1. orthorhombic ZnGa2GeN4 (Pmn21): r2SCAN meta-GGA net spin moment 0.00 Bohr magnetons per atom
2. ScNiZn (Pnma): r2SCAN+rVV10 shear modulus of elasticity 35 GPa, E 95 GPa
3. orthorhombic FeCoB (iron cobalt boride) (Fmmm): r2SCAN meta-GGA shear modulus of elasticity 148 GPa, E 374 GPa
4. Sb3AsS6 (Pmc21), Si on As's site: a hydrogen-like model (on r2SCAN+rVV10's band mass) (remark: a hydrogen-like estimate) donor CTL below the CB minimum 0.00 eV, depth of the deepest CTL from the closest band edge 0.00 eV
5. cubic Ti7WN8 (titanium tungsten nitride) (Fm-3m): r2SCAN+rVV10 formation energy from the elements -1.79 eV/atom
6. Bi4TeS5 (P21/m), (100) surface: r2SCAN+rVV10 ionisation potential from a semi-local functional 5.31 eV, depth of the conduction band minimum below the vacuum level in semilocal DFT 4.27 eV
7. monoclinic SnMo5O8 (tin molybdenum oxide) (P21/c): r2SCAN+U mean atomic volume 13.1 Å3/atom
8. triclinic Bi3VO7 (bismuth vanadium oxide) (P-1), (001) surface: r2SCAN meta-GGA surface energy σ 0.33 J/m2
9. trigonal Y3Zr2N4 (yttrium zirconium nitride) (P-3m1), (0001) surface: r2SCAN meta-GGA E_vac − EF 4.06 eV
10. BiHgO3 (R-3c): r2SCAN+rVV10 shear modulus of elasticity 48 GPa, E 129 GPa
11. MnP-type ZrTe (Pnma): r2SCAN+rVV10 equilibrium crystal shape (ECS) elongation 1.08, Wulff shape flatness 1.01, area fraction of the dominant facet family in the Wulff shape 46 %, area-averaged γ of the equilibrium crystal shape (ECS) 1.02 J/m2, 5 nm particle formation energy -0.837 eV/atom, sphericity of the equilibrium crystal shape 0.92
12. Ni2Ir (Cmcm): r2SCAN meta-GGA D_calc 14.39 g/cm³, E_hull (compound itself excluded from the hull) 46 meV per atom, energy of cohesion 5.42 eV/atom, density of states at the Fermi level 1.27 per eV per atom
13. CuAu-type In0.5Ga0.5P: r2SCAN meta-GGA mean atomic volume 22.9 Å3/atom
14. TlBiS2 (R-3m), neutral Bi vacancy: r2SCAN meta-GGA vacancy-induced change in total magnetic moment 0.00 Bohr magnetons
15. CuAlTeS (Cc): HSE06 hybrid DFT formation energy from the elements -0.71 eV/atom
16. monoclinic TmIrO4 (thulium iridium oxide) (P21/c): r2SCAN meta-GGA mean atomic volume 11.8 Å3/atom
17. monoclinic Ba3TlN (barium thallium nitride) (C2/m): r2SCAN meta-GGA largest local moment 0.48 Bohr magnetons, net magnetization 0.00 T, spin polarization ratio at the Fermi energy (absolute value) 0.00 %, magnetic energy difference ΔE = E_other − EFM (lowest-energy other order) -77 meV per magnetic atom
18. Ca2Pd2Ga (Fdd2): r2SCAN meta-GGA bulk modulus B0 62 GPa
19. tetragonal intermetallic Mn2Rh (I4/mmm): r2SCAN+rVV10 shear modulus of elasticity 76 GPa, E 194 GPa
20. orthorhombic TeSeO4 (Ima2): r2SCAN meta-GGA bulk modulus B0 35 GPa
21. tetragonal CePd2Si2 (cerium palladium silicide) (I4/mmm), (101) surface: r2SCAN meta-GGA surface energy σ 1.51 J/m2
22. Ti5TaC3 (C2/m): r2SCAN meta-GGA mean atomic volume 13.3 Å3/atom
23. cubic ytterbium stannate (Fd-3m): r2SCAN meta-GGA mean atomic volume 12.5 Å3/atom
24. In2SnTe (I-42d), Pt on In's site: the study of a defect (r2SCAN+rVV10, against HSE06's band edges) mid-gap defect formation energy in the most favourable chemical-potential limit 2.73 eV
25. orthorhombic intermetallic Mn3Fe3Cu2 (Pmmm), (100) surface: r2SCAN meta-GGA surface energy σ 2.00 J/m2
26. orthorhombic lutetium molybdate: PBE0 computed lowest direct bandgap 6.43 eV, computed band-gap energy (incl. SOC) 6.38 eV, D_calc 4.00 g/cm³, E_hull (compound itself excluded from the hull) -55 meV per atom
27. stannite AZTS: HSE06 hybrid DFT valence band complexity factor Nv*K* from HSE06 1.9, HSE06 hole effective mass along the lightest direction 0.82 m0, largest eigenvalue of the HSE06 hole effective mass tensor 1.00 m0, smallest HSE06 direct gap between the top two valence bands near the band edge 0.02 eV, assured HSE06 complexity factor for holes 1.9, assured hole density-of-states effective mass (HSE06) 1.43 m0
28. tetragonal intermetallic LaCu2Sn2 (P4/nmm), (111) surface: r2SCAN meta-GGA surface energy σ 1.00 J/m2
29. tetragonal CuMg30AlO32 (copper magnesium aluminum oxide) (P4/mmm): HSE06 hybrid DFT net spin moment 0.00 Bohr magnetons per atom
30. tetragonal BaZrN2 (barium zirconium nitride) (P4/nmm): r2SCAN meta-GGA D_calc 5.83 g/cm³, E_hull (compound itself excluded from the hull) -136 meV per atom, energy of cohesion 5.85 eV/atom
31. triclinic Na2Ni3O5 (sodium nickel oxide) (P-1): r2SCAN+U+rVV10 shear modulus of elasticity 82 GPa, E 204 GPa
32. cubic triiron silicide (Fm-3m), neutral iron vacancy defect (v_Fe), Fe-rich: r2SCAN meta-GGA E_form 0.57 eV